Simulation summary

According to r²SCAN, Pd6B in C2/c has a magnetic moment per atom of 0.00 Bohr magnetons per atom.
At the r²SCAN level, CoSi2P4 in No. 5 shows a bulk modulus K of 110 GPa.
At the r2SCAN+rVV10 level, Ru3S5F2 in No. 148 shows a V/N of 14.3 A^3/atom.
According to r²SCAN, La2Pa2O7 in No. 227 has a mass per unit volume of 8.24 g cm⁻³, a decomposition energy ΔE_d (compound minus competing phases) of -8 meV/atom and a crystal binding energy relative to isolated atoms of 7.50 eV per atom.